DFT results

Formula & Symmetry & System & Method & Remark & Result \\
\hline
the reaction N2H4* → 2 NH2* on Ir(111) precovered with 3.9 NH per nm² & - & 1.03 nm² cell & rev-vdW-DF2 & this method missed its lab check on clean surfaces' barriers; the layer has a lower arrangement that the search missed; the search may have missed a lower arrangement of the layer; any barrier to entering the layer is left out & energy of the transition state relative to the gas-phase reactant -0.87 eV \\
gas-phase dissociative ionization e⁻ + MoCl2(OEt) → MoCl2 + OEt⁺ (rearranged) + 2 e⁻ & - & - & PBE0-D3(BJ)//ωB97X-D3(BJ) & not checked against measurements & thermochemical threshold energy at 0 K 10.14 eV \\
amorphous phase of In-Ga-Zn-O with 2:1:3 cation stoichiometry & - & In atom (neighbours O at 2.05, 2.14, 2.20, 2.21 and 2.32 Å; nearest metal Zn at 3.02 Å; 2.32 Å from the defect) at an O vacancy (charge +1; the missing O was bonded to 1 In, 1 Ga and 1 Zn; nearest metals Ga at 2.0 Å, Zn at 2.2 Å, In at 2.3 Å, In at 2.9 Å and Zn at 3.2 Å) & DFT (r2SCAN) & a learned potential made the glass; this form is never the stable one in HSE06 & net s spin on the atom (in its PAW sphere) 0.006 electrons; net p spin on the atom (in its PAW sphere) 0.004 electrons; net d spin on the atom (in its PAW sphere) 0.003 electrons \\
interstitial hydrogen in amorphous indium gallium zinc oxide (In:Ga:Zn = 3:1:1) & - & hydroxyl form, q = +1, O bound to Zn/In at 1.97/2.20 Å, next-closest O to H 1.73 Å away & DFT (r2SCAN) & a learned potential made the glass; this method's wavenumbers just missed their lab check & harmonic O-H stretch wavenumber 3262 cm-1; O-H bond length 0.988 Å; Bader charge of H 0.61 e \\
free-standing (011) slab of polar orthorhombic (Pca21) Hf₀.₅Zr₀.₅O₂ with 8 cation layers & - & polar axis c, Hf and Zr in alternate planes, with 1 × (3 O replaced by 2 N) on each face per 37 Å² cell & r²SCAN+rVV10 & not checked against measurements & spacing between cation layers 7 and 8 (counted from the polarization's positive face) 1.633 Å \\
Ga substituting for Ag at the Σ5 (310)[001] symmetric tilt grain boundary in fcc Ag & - & one Ga atom per 0.27 nm² of boundary, pulled along its normal at 0 K with the lateral lattice held, 40-site bicrystal 4.1 Å across at its narrowest with boundaries 13 Å apart & RPBE & not checked against measurements; too small to tell from the scatter between runs & change in the ideal tensile strength from the clean boundary's 7.8 % \\
diamond cubic Si & Fd-3m & Cu on Si's site & DD-RSH-CAM & a charge may not be stable; this method missed its lab check & lowest stable charge -2 e \\
a-InGaZnO₄ model prepared by cooling at 270 K/ps & - & O atom (bonded to 2 Ga and 1 Zn; 1.92 Å from the defect) at interstitial H (charge +1; as a hydroxyl; nearest metals Zn at 2.4 Å, Zn at 2.6 Å, In at 2.7 Å, Ga at 3.0 Å and In at 3.0 Å) & DFT (r2SCAN) & not checked against measurements; a learned potential made the glass; includes a lasting rearrangement of the glass; without the cell's charged background, about 0.2 eV higher per unit of positive charge; with the core hole its sign may differ & initial-state O 1s binding-energy shift (relative to its element's mean in the defect-free film) 0.24 eV; initial-state O 1s binding-energy shift (relative to the same atom without the defect) 0.40 eV \\
hydroxylated (0001) surface of wurtzite ZnO with 5.6 bridging OH groups per nm² & - & reaction O-H* + Hf(NMe2)4 → O-Hf(NMe2)3* + HNMe2 (Hf(NMe2)4 = tetrakis(dimethylamido)hafnium), A = 1.08 nm², P = 10 Pa & transition-state theory on rev-vdW-DF2//r²SCAN+rVV10 & this method missed its lab check on sticking probabilities; crowded by its periodic images; includes a rearrangement of the surface; the polar slab has an unscreened field & log10 of the net rate per site in s⁻¹, ignoring competing reactions (150 °C) 4.1; log10 of the net rate per site in s⁻¹, ignoring competing reactions (250 °C) 4.1; log10 of the net rate per site in s⁻¹, ignoring competing reactions (350 °C) 4.0; log10 of the net rate per site in s⁻¹, ignoring competing reactions (450 °C) 4.0 \\
SiHCH₂CHCH₂* on Si-terminated NiSi₂(111) & - & - & rev-vdW-DF2 & this method missed its lab check & formation energy (against CH4(g), SiH4(g) and H2(g)) 1.69 eV \\
an isolated pair of neutral V and Cr atoms & - & lowest electronic state found, positive if the Cr end is positive & scalar-relativistic r²SCAN & - & dipole moment (1.8 Å apart) -0.17 D \\
one W atom on free-standing monolayer 1H-MoSe2 with one Se vacancy in the upper face & - & - & rev-vdW-DF2 on r²SCAN+rVV10 geometries & the same calculation in r2SCAN+rVV10 missed its lab check & energy relative to the free atom (at the transition state for passing through) -1.36 eV; energy relative to an adatom on the pristine sheet (at the transition state for passing through) 0.38 eV \\
neutral C atom interacting with a neutral I atom in vacuum & - & CM-frame energies, classical scattering off the repulsive wall of the lowest electronic state found & scalar-relativistic MP2 & not checked against measurements & momentum-transfer cross section (at 100 eV) 3.08 Å²; momentum-transfer cross section (at 300 eV) 1.72 Å²; momentum-transfer cross section (at 1000 eV) 0.804 Å²; momentum-transfer cross section (at 3000 eV) 0.345 Å² \\
sinoite (disilicon dinitride oxide) & - & complex formed by a vacancy on the silicon sublattice and a fluorine-on-oxygen substitution, charge -2, spin 1/2, about C1 symmetry, nucleus: O with 2 Si at 1.61 to 1.63 Å, 2.78 Å from the atom with the most spin & r²SCAN on HSE06 geometries & in a test radical the isotropic part was over 25% off the all-electron value & isotropic ¹⁷O hyperfine coupling a 3.61 MHz; axial ¹⁷O hyperfine coupling b (A∥ = a + 2b) 0.19 MHz \\
CH3CH(CH3)CH2CH(CH3)CH3 adsorbed on Ru(10-11) & - & - & detailed balance with unit sticking on r²SCAN+rVV10//rev-vdW-DF2 & the same calculation in rev-vdW-DF2 missed its lab check on binding energies & log10 of the desorption rate constant in s⁻¹ (200 °C) 5.6; log10 of the desorption rate constant in s⁻¹ (300 °C) 7.5; log10 of the desorption rate constant in s⁻¹ (400 °C) 8.9 \\
a 6-atom Ir cluster on Cu(111) & - & unreacted with the surface & r²SCAN+rVV10 & this method missed its lab check; a larger cell may hold a lower, longer shape & energy of the heaped or upright form less the flat-lying form 1.62 eV \\
the gas-phase reaction Al(OEt)3 → Al(OEt)2 + OEt & - & - & a collision-limit estimate on CCSD(T)//PBE0-D3(BJ) & not checked against measurements & log10 of an upper bound on the high-pressure rate constant in s⁻¹ (200 °C) -32.6; log10 of an upper bound on the high-pressure rate constant in s⁻¹ (300 °C) -23.2; log10 of an upper bound on the high-pressure rate constant in s⁻¹ (400 °C) -16.6 \\
Sr-doped wurtzite ZnO with Sr on 16.7% of cation sites & - & fully relaxed, single Zn₄₀Sr₈O₄₈ SQS & DFT (PBEsol) & not checked against measurements & electromechanical coupling kt² 9.6 % \\
interstitial N at the IrAl(110)/Ta-terminated WC-type TaN(0001) interface & - & Γ = 1/1.14 atoms/nm², 9:16 interface supercell, twisted by 5.9°, TaN lattice strained -0.4% and -4.2% & DFT (r2SCAN) & not checked against measurements; an idealized interface, with no sites tried inside the TaN; the host has moments that may be an artifact; the conductor would break within itself first & free-surface segregation energy from an interstitial site in bulk IrAl (negative if bound) (solute on the IrAl fracture surface) -3.10 eV \\
Ru(CH3NC(CH3)NCH2)(Me-amd)(CO)2 adsorbed on Al-terminated RuAl(100) & - & Me-amd: N,N'-dimethylacetamidinate & rev-vdW-DF2 & some starts fell apart, so it may be short-lived & net Bader charge on the adsorbate -3.14 e; work function change on adsorption (one adsorbate per 1.61 nm²) 0.03 eV; highest harmonic wavenumber of the adsorbate 3102 cm-1 \\
gas-phase YH₂(NH₂) fragmenting into YH(NH₂) and atomic hydrogen & - & - & ωB97M-V//ωB97X-D3(BJ) & not checked against measurements & bond dissociation energy at 0 K 3.15 eV \\
cubic zirconium dodecaboride & #225 & structure optimized with r2SCAN & LAK + Boltzmann transport with a constant relaxation time & the same calculation in r2SCAN missed its lab check on Hall coefficients for a constant mean free path & ordinary weak-field Hall coefficient at 295 K (negative if electron-like) -2.42 ×10⁻¹⁰ m³/C \\
gas-phase dissociation PhNO2⁺ → C6H4NO2⁺ (SMILES O=[N+]([O-])c1[c]cccc1) (rearranged) + H & - & parent molecule: nitrobenzene & ωB97M-V//ωB97X-D3(BJ) & not checked against measurements & dissociation energy at 0 K 2.70 eV \\
otherwise H-covered 4H-SiC(0001) & - & reaction C2H5* → H* + C2H4(g) (β-hydride elimination; the group's β H atom goes to the Si atom that bore the alkyl) at two neighbouring top atoms (Si-C2H5 and Si-H), 0.98 nm² cell & transition-state theory on ωB97M-V//r²SCAN+rVV10 with a CCSD(T) cluster correction & not checked against measurements & log10 of the rate constant of crossing the barrier in s⁻¹ (1100 °C) -1.1; log10 of the rate constant of crossing the barrier in s⁻¹ (1350 °C) 1.2; log10 of the rate constant of crossing the barrier in s⁻¹ (1600 °C) 2.8 \\
transition state in the aqueous oxidation of the Ge-Si bond of GeH(SiH3)2-SiH3 (a cluster model of SiGe) by H2O2 & - & 3 further explicit waters, etchant at 1 mol/L, one-step oxidation; at this point: Ge-O forms, Si-O forms, Ge-Si breaks, O-O breaks and 4 H transfers & ωB97M-V/SMD//B3LYP-D4 & - & Ge-Si Wiberg bond order (bond to the leaving group) 0.61; intrinsic atomic orbital charge on the central Ge -0.21 e; intrinsic atomic orbital charge on the leaving Si 0.74 e; Ge-O Wiberg bond order (forming bond) 0.12 \\
2H-MoSe₂ (P63/mmc) substitutionally doped with nitrogen to 6.7×10²⁰ cm⁻³ (2.08% of the selenium sites) & - & bulk layered material, ordered neutral dopants, lattice constants fixed at pristine r2SCAN+rVV10 values, SOC neglected & TASK on r²SCAN+rVV10 geometries & not checked against measurements; its carriers are neither clearly free nor bound; the valence band edge is ill-defined & shift on doping of the lowest level into which the valence band edge splits (minority spin) -0.400 eV; spectral weight of the lowest level into which the valence band edge splits (minority spin) 32 %; shift on doping of the second-lowest level into which the valence band edge splits (minority spin) 0.270 eV; spectral weight of the second-lowest level into which the valence band edge splits (minority spin) 64 % \\
hydroxylated alpha-phase Al₂O₃ (0001) with 15.3 × 10¹⁴ bridging OH groups per cm² & - & Hf atom (bonded to 4 Cl, and to 3 O of the surface) of intact adsorbed HfCl4, surface coverage 0.73 nm⁻² & PBEsol ΔSCF on r²SCAN+rVV10 geometries & its lab check passed, but had no case like this; its calibration, in a metal, may not carry over; less sure for a transition metal in a compound & core-level Hf 4f7/2 binding energy (from the vacuum level of the adsorbate-free surface, calibrated to one measured line) 20.92 eV \\
symmetric [12̄10] tilt GB on the (101̄6) plane in hcp Os & - & - & RPBE & the same calculation in r2SCAN missed its lab check & grain boundary energy 1.943 J/m² \\
transition state of the gas-phase ligand exchange NbI5 + SiH3N(CH3)2 → Nb(N(CH3)2)I4 + SiH3I & - & on the singlet potential energy surface & ωB97X-D3(BJ) & - & Nb-I distance (breaking bond) 2.85 Å; Nb-I Mayer bond order (breaking bond) 0.73; Si-N distance (breaking bond) 2.13 Å; Si-N Mayer bond order (breaking bond) 0.47; Nb-N distance (forming bond) 2.18 Å; Nb-N Mayer bond order (forming bond) 0.61 \\
gas-phase reaction TiCp2Br2 → TiCp2Br + Br & - & - & ωB97M(2)//PBE0-D3(BJ) & - & bond dissociation enthalpy at 298 K 267.3 kJ/mol \\
monoclinic Ir₄Si₅ (iridium silicide) & #11 & r2SCAN-optimized geometry with lattice parameters b < a < c & LAK & - & mean Fermi velocity 7.49 ×10⁵ m/s \\
AlN(0001) with 3/4 ML NH₂ and 1/4 ML NH₃ on the top-layer Al atoms & - & reaction N-H* + MoF6 → N-MoF5* + HF, slab cell with a surface area of 1.00 nm² & r²SCAN+rVV10 & not checked against measurements; other bonds change too; the polar slab has an unscreened field & reaction energy (from the separated reactants to the adsorbed products) -1.58 eV; reaction energy (from the separated reactants to the separated products) -0.94 eV; desorption energy of the gaseous product 0.64 eV \\